Simulation summary

We ran r2SCAN, from the elastic constants on NiAsO3 (space group P1) and found that its longitudinal sound speed of a polycrystal is 5.70 km/s, its shear sound speed of a polycrystal is 3.09 km/s and its Debye temperature from the elastic constants is 443 K.